r²SCAN+rVV10 predicts that a surface Ta atom (bonded to H and 3 N, and to C and Si of the adsorbate; 0.1 Å above the adsorbate-free surface's top heavy atom) beside reacted SiMe3(NMe2) (split into C4H12NSi (on Ta), CH2 (on Ta) and H (on Ta)) on bare θ-TaN(0001), ending in Ta (surface coverage 1.12 nm⁻²) (remark: the surface is metastable, as it has a lower form; other products may be lower) has a Ta-H bond distance of 2.18 Å, a d$_{min}$(Ta–N) of 2.25 Å, a maximum bond distance r$_{max}$(Ta–N) of 2.28 Å, a d(Ta–C_ads) of 2.66 Å and a d(Ta–Si_ads) of 2.69 Å.
r²SCAN+rVV10 predicts that a surface Ta atom (bonded to H and 10 Ta, and to Si of the adsorbate; 0.1 Å above the adsorbate-free surface's top heavy atom; Ta-Ta 2.77 to 3.61 Å, Ta-adsorbate Si 2.54 Å; one of 2 alike) beside reacted Si2H6 (split into H2Si2 (on Ta) and 4 × H (on Ta)) on clean (110) surface of tantalum (surface coverage 0.81 nm⁻²) (remark: other products may be lower) has a Ta-H bond distance of 2.00 Å.